Calculated properties

1. dissociation of adsorbed N2H4 into adsorbed NH2NH and H on the Ir(111) surface precovered with 1.2 MeCp ligands per nm², periodic surface cell of 1.61 square nanometres: harmonic transition-state theory on rev-vdW-DF2 (remark: this method missed its lab check on clean surfaces' barriers; any barrier to entering the layer is left out) log10 of the reaction probability per collision from the gas (300 °C, if the layer doesn't block it) 0.0
2. reaction Ru(C6H6)(chd)* → Ru(cyclo[CH2CHCHCHCHCH])(C6H6)* + H* on Ru(0001) precovered with 10.1 H per nm², 1.59 nm² cell, chd: 1,3-cyclohexadiene: harmonic transition-state theory on RPBE//rev-vdW-DF2 (remark: the search may have missed a lower arrangement of the layer; any barrier to entering the layer is left out; may be too fast, as any rise to the separated fragments isn't counted) log10 of the reaction probability per collision from the gas (300 °C, if the layer doesn't block it) -16.0
3. reaction Mo(PhEt)2* → Mo(cyclo[C(CHCH3)CHCHCHCHCH])(PhEt)* + H* on Mo(110) precovered with 4.6 H per nm², 1.75 nm² cell, PhEt: ethylbenzene: harmonic transition-state theory on optB88-vdW//rev-vdW-DF2 (remark: the same calculation in rev-vdW-DF2 missed its lab check on clean surfaces' barriers; any barrier to entering the layer is left out; may be too fast, as any rise to the separated fragments isn't counted) log10 of the reaction probability per collision from the gas (300 °C, if the layer doesn't block it) 0.0
4. reaction RhCp(CO)2* → Rh(cyclo[CCHCHCHCH])(CO)2* + H* on Rh(111) precovered with 1.3 (Cp) per nm², periodic surface cell of 1.57 square nanometres: harmonic transition-state theory on r²SCAN+rVV10//rev-vdW-DF2 (remark: the same calculation in rev-vdW-DF2 missed its lab check on clean surfaces' barriers; the barrier may be too high, as the path starts above the reactants' lowest state; the slab's lower magnetic state isn't used; may be too fast, as any rise to the separated fragments isn't counted) log10 of the reaction probability per collision from the gas (300 °C, if the layer doesn't block it) 0.0
5. reaction AlH3(N(CH3)3)* → AlH3* + N(CH3)3* on Al-terminated RuAl(100) precovered with 14.9 Al per nm², periodic surface cell of 1.07 square nanometres: harmonic transition-state theory on RPBE//rev-vdW-DF2 (remark: the barrier may be far too high, as the path may not begin at the reactant's lowest pose; the layer is metastable; only an estimate, as no saddle converged; may be too fast, as any rise to the separated fragments isn't counted) log10 of the reaction probability per collision from the gas (300 °C) -4.2
6. the reaction H2O* → OH* + H* on Si-terminated tetragonal MoSi2(112) precovered with 12.1 O per nm², 1.24 nm² cell: harmonic transition-state theory on r²SCAN+rVV10//rev-vdW-DF2 (remark: the same calculation in rev-vdW-DF2 missed its lab check on clean surfaces' barriers; the layer has a lower arrangement that the search missed; the surface itself rearranges; may include a further rebuilding of the surface; any barrier to entering the layer is left out) log10 of the reaction probability per collision from the gas (300 °C, if the layer doesn't block it) 0.0
7. the reaction Cu(iPr-amd)* → Cu(CH3CH(CH2)NC(CH3)NCH(CH3)CH3)* + H* on Al-terminated θ-CuAl2(001) precovered with 21.9 Cu per nm², 1.83 nm² cell, iPr-amd: N,N'-diisopropylacetamidinate: harmonic transition-state theory on optB88-vdW//rev-vdW-DF2 (remark: the same calculation in rev-vdW-DF2 missed its lab check on clean surfaces' barriers; the surface itself rearranges; counts from the reactant's rearranged layer; the top may be too high, as its layer is in a higher form than the reactant's; the layer is metastable; may be too fast, as any rise to the separated fragments isn't counted) log10 of the reaction probability per collision from the gas (300 °C) 0.0